Simulation summary

| formula | symmetry | system | theory | remark | calculated energy separation between the highest filled and lowest empty states [eV] |
|---|---|---|---|---|---|
| Sn2Sb2Te5 | Cm | - | r²SCAN | - | 0.000 |
| monoclinic SiGe | Cm, monoclinic | neutral silicon-site vacancy (next to 2 Ge and 2 Si), 30-atom host supercell | DFT-LDA | - | 0.000 |
| Pb2SSe | P4/mmm | - | GGA-PBE | - | 0.018 |
| orthorhombic CdHg₄Te₅ (cadmium mercury telluride) | F222, orthorhombic | - | r2SCAN+rVV10 | - | 0.000 |
| trigonal InGaAlAs₃ (indium gallium aluminum arsenide) | P3m1, trigonal | neutral aluminum antisite on the arsenic site (next to 3 Al and 1 Ga), 24-atom host supercell | rSCAN | - | 0.000 |
| trigonal WSSe | P3m1, trigonal | chlorine replacing sulfur (site 2 of 4), on 1 of 12 sublattice sites | r2SCAN+D3(BJ) | - | 0.000 |
| YSi2TaO8 | I-4 | neutral O vacancy (site 1 of 2), 24-atom cell | GGA-PBEsol | - | 1.341 |
| SnGeSb2Te5 | Cm | neutral Sb vacancy (site 1 of 2), 36-atom cell | vdW-DF-cx | - | 0.000 |
| orthorhombic MoW₃S₈ (molybdenum tungsten sulfide) | Imm2, orthorhombic | neutral tungsten-site vacancy (site 1 of 2), 24-atom host supercell | r2SCAN+D3(BJ)-ATM | - | 0.000 |
| D019 Ti₃Ga | P6₃/mmc, hexagonal | neutral gallium-site vacancy, 24-atom host supercell | DFT-LDA | - | 0.000 |
| Ga5AlN4As2 | P3m1 | Se substituting for N (site 2 of 4), 1 in 12 | BLYP+D3 | - | 0.000 |
| ZrTe5 | - | sheet | HSE06@PBE | doubtful: the k-points may have missed a band edge, or a crossing of bands | 0.188 |
| monoclinic PdSeS | P2₁/c, monoclinic | neutral selenium-site vacancy, 24-atom host supercell | mBJ | - | 0.000 |
| monoclinic In₅GaAlN₇ (indium gallium aluminum nitride) | Cm, monoclinic | carbon replacing nitrogen (site 2 of 7), on 1 of 21 sublattice sites | r2SCAN+D3(BJ)-ATM | - | 0.000 |
| rhombohedral Al₂NP | R3m, rhombohedral | germanium replacing phosphorus, Ge doping level: 25% | r²SCAN | - | 0.000 |
| W3MoSe4Te4 | P3m1 | neutral W vacancy (next to 6 Se), 36-atom cell | optB88-vdW | doubtful: the moment doesn't fit the electron count, so bands are partly filled on this k-mesh | 0.000 |